Calculated properties

compound; symmetry; case; theory; remark; result
C on N's site with added H near the interface of SiO2 on the polar faces of GaN; -; 3.9 Å inside GaN from interface 1, SiO2/GaN on the (0001) Ga face; hybrid DFT (HSE06); "one site in one model; not checked against measurements"; "binding energy (positive if bound) relative to a free H atom (charge +1 before and after) 3.26 eV; binding energy (positive if bound) relative to a free H atom (charge 0 before and after) 3.40 eV; binding energy (positive if bound) relative to a free H atom (Fermi level at the VBM of GaN) 3.26 eV; binding energy (positive if bound) relative to a free H atom (Fermi level at mid-gap of GaN) 2.66 eV; binding energy (positive if bound) relative to a free H atom (Fermi level at the CBM of GaN) 1.05 eV"
α-cristobalite SiO2(101) slab bearing 4.9 single silanols (≡Si-OH) per square nanometer of surface; -; "band of the bend of OH bonded to Si (mixed with the Si-O stretch of OH bonded to Si; motion of the slab's own bonds; the higher in wavenumber of 2 such; one mode per cell) at the reacting site before the step O-MoCl4* + BEt3 → O-MoEtCl3* + BEt2Cl (earlier: MoCl5 binds at O-H and loses Cl as HCl), supercell cross-section 1.6 nm²"; rev-vdW-DF2; not checked against measurements; infrared intensity (per cell, field normal to the surface) 4.2 km/mol
pristine (001) facet of C54-type TiSi2; -; "C atom (in C2H6N; bonded to 3 H and N; one of 2 alike) of reacted ZrCp(NMe2)3 (split into C9H17N2Zr (on Si and Ti) and C2H6N (on Ti)), θ = 0.64 nm⁻²"; PBEsol ΔSCF on r2SCAN+rVV10 geometries; "not checked against measurements; the thin slab distorts; the surface is metastable, as it has a lower form; other products may be lower"; core-level C 1s binding-energy shift (relative to C bonded to 3 H and N in gaseous ZrCp(NMe2)3, after adding the adsorbate-free surface's work function) -1.60 eV
one F atom replacing one O atom in amorphous Ga-Zn oxide (Ga:Zn atomic ratio 1:5); -; oxygen site, original nearest neighbors: Ga 1.87 Å, Zn 2.02 Å, Zn 2.03 Å, Zn 2.12 Å; HSE06 (relaxed in HSE06); "a learned potential made the glass; not checked against measurements; one site in one model; includes a lasting rearrangement of the glass"; "reaction energy of filling the O vacancy (negative if favourable) (from ½F2, charge 0 when empty and +1 when filled, Fermi level at the conduction band minimum) -4.94 eV; reaction energy of filling the O vacancy (negative if favourable) (from ½F2, charge +2 when empty and +1 when filled, Fermi level at the conduction band minimum) -5.05 eV"
Si3Ge (P-4m2) with a substitutional Mn concentration of 7.5×10²⁰/cm³ (2.08% of Si lattice sites); -; ordered (non-random) alloy, ordered array of neutral dopants, site adjacent to 2 Si and 2 Ge atoms, undoped-host r2SCAN cell, site point group C2v, SOC off; DFT (r2SCAN); "not checked against measurements; another form is close in energy, and other methods may prefer it; its carriers are neither clearly free nor bound; the valence band edge is ill-defined"; "shift on doping of the lowest level into which the valence band edge splits (majority spin) -0.543 eV; spectral weight of the lowest level into which the valence band edge splits (majority spin) 18 %; shift on doping of the second-lowest level into which the valence band edge splits (majority spin) -0.435 eV; spectral weight of the second-lowest level into which the valence band edge splits (majority spin) 23 %; shift on doping of the third-lowest level into which the valence band edge splits (majority spin) 0.438 eV; spectral weight of the third-lowest level into which the valence band edge splits (majority spin) 31 %"
a-InGaZnO (In:Ga:Zn = 2:3:1); -; "O atom (bonded to 2 In and 1 Zn; to 2 In, 1 Ga and 1 Zn without the defect; 2.78 Å from the defect) at interstitial H (charge -1; as a hydroxyl; nearest metals In at 2.6 Å, Ga at 2.6 Å, In at 2.7 Å, Ga at 2.8 Å and In at 2.8 Å)"; DFT (r2SCAN); "not checked against measurements; a learned potential made the glass; metals trap two of the electrons, and in HSE06 such forms are almost never as stable as charge +1; includes a lasting rearrangement of the glass; without the cell's charged background, about 0.2 eV higher per unit of positive charge; with the core hole its sign may differ"; "initial-state O 1s binding-energy shift (relative to its element's mean in the defect-free film) -0.98 eV; initial-state O 1s binding-energy shift (relative to the same atom without the defect) -0.52 eV"
amorphous indium tungsten oxide (In:W = 14:1 in atomic ratio) with interstitial hydrogen; -; realization no. 4 of the 156-atom cell; DFT (r2SCAN); "a learned potential made the glass; the activation energy is too high, to judge by measurements on In-Ga-Zn oxides"; long-range migration barrier from the deepest site (charge +1) 1.20 eV
monoclinic ZrO2; #14; tantalum substitutional on zirconium adjacent to an yttrium substitutional on zirconium, charge +1, spin 1/2, about C1 symmetry, nucleus: O with 1 Ta at 1.91 Å, 1 Zr at 2.22 Å and 1 Y at 2.23 Å, 2.86 Å from the atom with the most spin; r2SCAN on HSE06 geometries; in a test radical the isotropic part was over 25% off the all-electron value; "isotropic ¹⁷O hyperfine coupling a -7.28 MHz; axial ¹⁷O hyperfine coupling b (A∥ = a + 2b) -6.69 MHz"
borosilicate glass (4 B : 15 Si) with a single Ni interstitial; -; EF = (E_VBM + E_CBM)/2; PBEsol on r2SCAN geometries; "not checked against measurements; the glass is a bond-switching model"; most stable charge state 1 e
triclinic ordered GeSe0.25S0.75; #2; antimony substitutional on germanium, ordered alloy, site 2i, nearest neighbors S ×3, mean distance 2.44 Å, μ set to pure-element values; hybrid DFT (HSE06); not checked against measurements; "formation energy with Fermi level in mid gap 0.62 eV; most stable charge with Fermi level in mid gap 1 e; formation energy with Fermi level at valence band top (charge +1) -0.20 eV; formation energy with Fermi level at valence band top (charge -1) 2.23 eV"
cubic Y2O3; Ia-3; N on O's site next to N on O's site, charge +2, C2 symmetry, atom: one of the defect's two N, with 1 N and 3 Y as neighbours; DFT (r2SCAN); -; "single-atom (Einstein) wavenumber (stiffest axis, with all other atoms held) 1029 cm-1; single-atom (Einstein) wavenumber (middle axis, with all other atoms held) 393 cm-1; single-atom (Einstein) wavenumber (softest axis, with all other atoms held) 239 cm-1"
initially bare cubic TaN(100), then modified (added F: 5.2 per nm²); -; recoil ejection of F from the surface, outermost F coordinated to 1 Ta of the surface, kicked straight out along the normal, lateral cell area 0.77 nm², 0 K; DFT (r2SCAN); -; "length of its F-Ta bond to the surface (before the kick) 1.91 Å; Bader charge of the kicked F (before the kick) -0.67 e; mean Bader charge of the Ta bonded to it (before the kick) 2.30 e"
single Sb adatom on the Fe(100) surface; -; -; RPBE; the same calculation in r2SCAN+rVV10 missed its lab check on barriers; "hopping diffusion barrier in the easiest direction 0.891 eV; barrier for exchange with a surface atom 1.066 eV"
tetragonal IrO2 (iridium oxide); #136; cobalt diffusion by exchange with a vacancy, Ir-site substitutional–vacancy pair, vacancy also on the Ir site; HSE06 on r2SCAN geometries; a hybrid on so coarse a k-mesh is unreliable in a metal; magnetic moment of Co (at the transition state) 3.09 μB
Zr at the coincidence interface of Ir(111) with β-Si3N4(0001); -; substituting on the most open Ir site, one solute atom per 1.60 nm², matched at 25:3 surface cells, rotated by 30°, Si3N4 strained by 3.2% and 3.2%; DFT (r2SCAN); "not checked against measurements; an idealized interface, with no sites tried inside the Si3N4"; segregation energy from a substitutional site in bulk Ir (negative if bound) -1.51 eV
Ge(100)-(2×1), with one H on each dimer atom, after adsorbing 6.3 O per nm²; -; reaction H2O(g) → O(surface) + H2(g), 1.28 nm² cell; r2SCAN+rVV10; "this method missed its lab check on metals; a rebuilt layer, which a real surface needn't reach"; mean reaction energy (from zero up to this coverage) -0.22 eV
the aqueous half-reaction [Cu(C4H4O4)(H2O)5] + e⁻ ⇌ [Cu(C4H4O4)(H2O)]⁻ + 4 H2O; -; ligand, in any protonation state: succinate; ωB97M-V/C-PCM//B3LYP-D4 with no outer waters and a literature proton hydration energy; the same calculation in ωB97M-V/SMD missed its lab check; standard reduction potential vs SHE 0.26 V
β-Ga2O3; -; nitrogen substitutional on oxygen adjacent to hydrogen at an interstitial site, 3-fold Ga-coordinated O site, mean distance 1.87 Å, total magnetic moment 0 μB for q = +2 and 1 μB for q = +1, metastable configuration for q = +1; DD-r2SCAN; "a lower electronic state was found; one charge is never the lowest (negative U); the pair isn't bound at some charges; the host also self-traps holes; from an extrapolated curve; such barriers missed their lab check, and real ones can be far lower"; Marcus capture barrier (hole capture at charge +1) 0.20 eV
Si(100)-(2×1), with one Cl on each dimer atom; -; "C atom (in C2H2; bonded to H and C, and to Cl of the surface) of reacted C2H2 (turned into C2H2Cl (with Cl from the slab, on Si)), coverage 0.85 per nm²"; HSE06 ΔSCF on r2SCAN+rVV10 geometries; "other products may be lower; less sure, as electrons probably drifted into a level that the hole pulls down"; core-level C 1s binding energy (from the vacuum level of the adsorbate-free surface, calibrated to one measured line) 290.88 eV
reaction Ir(C2H4)2(acac)* → Ir(CH3C(O)CC(CH3)O)(C2H4)2* + H* on Ir(111) precovered with 15.5 Zn per nm²; -; 1.61 nm² cell, acac: acetylacetonate; optB88-vdW//rev-vdW-DF2; "the same calculation in rev-vdW-DF2 missed its lab check on clean surfaces' barriers; the barrier may be far too high, as the path may not begin at the reactant's lowest pose"; "activation barrier from the adsorbed reactant 1.68 eV; energy of the transition state relative to the gas-phase reactant 0.62 eV"
W(110)/w-Al0.67Sc0.33N(0001)/W(110) capacitor in short circuit; -; 8 cation planes thick, ordered alloy with zigzag chains of the rarer cation, bcc W strained to fit the film, abrupt single-domain model, with 2/3 N added for each outermost cation at its top interface, at the top electrode; LDA on r2SCAN+rVV10 geometries; "the same calculation in r2SCAN+rVV10 missed its lab check; an electrode reconstructed; includes any change in the interface's bonding"; change in the electron barrier on polarization switching (pointing away from the electrode minus toward it) -0.10 eV
cubic InP; #216; platinum substitutional on indium, charge +1, spin 1, about Cs symmetry, nucleus: In with 4 P at 2.55 to 2.59 Å, 4.18 Å from the atom with the most spin, mean of 2 alike; hybrid DFT (HSE06); "the ground state is unsure; the isotropic part lacks core polarization"; "principal ¹¹⁵In hyperfine value (smallest in size) 9.63 MHz; principal ¹¹⁵In hyperfine value (middle in size) 10.8 MHz; principal ¹¹⁵In hyperfine value (largest in size) 28.6 MHz"
bond-breaking attack by aqueous H2O2, whose O–O bond stays intact, on the In–O bond of the In-silicate model cluster In(OH)2(H2O)–OSi(OH)3; -; microsolvated by 3 extra waters, 1 mol/L etchant, metal binds the entering ligand first; ωB97M-V/SMD//B3LYP-D4; "this method missed its lab check; includes the metal's uptake of water; the metal may hold too few waters; forms with a further bridge, which can be much lower, were left out"; "Gibbs energy of the third intermediate relative to the separated reactants (with the bond whole and a new group other than water on the metal, 25 °C) -7.0 kJ/mol; Gibbs energy of the product complex relative to the separated reactants (25 °C) -13.5 kJ/mol"
hexagonal Ti; #194; isolated 1.11 nm thick (10-11) slab, slab of 10 atomic layers cleaved to leave Ti 0.37 Å above the underlying plane on each face; DFT (r2SCAN); magnetic here, unlike the bulk, perhaps spuriously; "relaxed interlayer spacing (layers 1 and 2 from the top) 0.399 Å; relaxed interlayer spacing (layers 2 and 3 from the top) 1.725 Å; relaxed interlayer spacing (layers 3 and 4 from the top) 0.339 Å"
amorphous In-Ga-Zn oxide (In:Ga:Zn = 2:1:3); -; "O atom (bonded to 3 In and 1 Zn; 3.31 Å from the defect) at an O vacancy (charge 0; the missing O was bonded to 2 In, 1 Ga and 1 Zn; nearest metals In at 2.3 Å, In at 2.4 Å, Zn at 2.5 Å, Ga at 3.0 Å and Zn at 3.2 Å)"; HSE06 on r2SCAN geometries; "such values missed their lab check; a learned potential made the glass"; quadrupole coupling C_Q of ¹⁷O 3.01 MHz
dissociation of adsorbed CCHCHCCHC into adsorbed CHCCHCHC and adsorbed carbon on the Mo/Si-terminated tetragonal MoSi2(110) surface; -; -; r2SCAN+rVV10//rev-vdW-DF2; not checked against measurements; reaction energy (each species adsorbed separately) -0.01 eV
In2O3 (Ia-3) doped with selenium to 9.5×10²⁰ cm⁻³ (3.12% of the indium sites); -; neutral impurity under periodic boundary conditions, site surrounded by 6 O, site-symmetry group 1, cell held at the undoped r2SCAN lattice, without spin-orbit coupling; LAK on r2SCAN geometries; "the same calculation in HSE06 missed its lab check; another form is close in energy, and other methods may prefer it"; "Fermi level above the valence band edge 3.110 eV; rise of the absorption edge 1.208 eV; optical effective mass of the electrons 0.416 m_e; unscreened plasma energy 1.78 eV"
clean rutile SnO2(110); -; ordered monolayer of the carboxylic acid C7H6O2 (R-COOH → RCOO* + H*, R = phenyl, H* on a surface anion), grafting density 2.33 molecules/nm², 1 per simulation cell; r2SCAN+rVV10 on rev-vdW-DF2 geometries; "this kind of calculation missed its lab check; sensitive to the slab's thickness; such changes were mostly too negative"; change in work function on coating (the step in the vacuum level, with no band bending) -2.57 eV
a 4-atom Re cluster on β-Si3N4(10-10) with 4.5 NH2 and 4.5 NH per nm²; -; unreacted with the surface; HSE06+D3(BJ)//r2SCAN+rVV10; "the same calculation in r2SCAN+rVV10 missed its lab check; may include a change of the surface itself; rests on an intact structure that is metastable against reacting with the surface"; energy of the heaped or upright form less the flat-lying form -0.78 eV
non-crystalline Al2O3 layer over a non-crystalline InGaZn4O7 underlayer; -; "O atom (bonded to 3 In at 2.06 to 2.33 Å; 2.1 Å from the defect's centre; 2.5 Å into the amorphous InGaZn4O7 from the interface) at an O vacancy (charge +2; 1.4 Å into the amorphous InGaZn4O7 from the interface) in a stack"; HSE06 ΔSCF; "atoms' shifts narrowly missed their lab check; one small model of the interface"; core-level O 1s binding-energy shift (relative to the same atom without the defect) 0.85 eV
2H-AlN; -; hafnium substitutional on aluminum adjacent to a titanium substitutional on aluminum, charge 0, spin 1, about C1 symmetry, nucleus: N with 2 Al at 1.82 to 1.85 Å, 1 Hf at 2.02 Å and 1 Ti at 2.02 Å, 2.02 Å from the atom with the most spin; DD-PBE0 on HSE06 geometries; the sign means little, as η is near 1; quadrupole coupling eQVzz/h of ¹⁴N 0.64 MHz
cubic BAs; F-43m; interstitial Fe, charge +1, 3 unpaired electrons, no free-carrier scattering, 1e20 defects/cm³, 300 K, relaxation-time approximation; PBEsol (partly with r2SCAN force constants) + T-matrix and Boltzmann transport; "the same calculation in r2SCAN missed its lab check on dopants that give free carriers; leaves out scattering by the defect's spin or reorientation; rough, as its electronic state depends on the k-points; sensitive to a small gap between the defect's levels"; "phonon frequency (below which 50% of the heat is carried) 2.0 THz; phonon mean free path (below which 50% of the heat is carried) 680 nm"